Calculated properties

When MgSnGe₂N₄ (Cm) is calculated with WC, the computed minimum vertical band gap is 1.467 eV. We ran PBE on HfVCN (P4/mmm) (under biaxial strain of -1% in the (001) plane) and found that its density of states within about 0.2 eV of the Fermi energy is 0.632 states/eV per atom and its mean biaxial stress (tension positive) is -6.304 GPa.